PBE gives a W₂Mo(001) slab (space group Fmmm, #69) (film 6.7 angstroms in thickness) a surface energy of 3.29 J/m².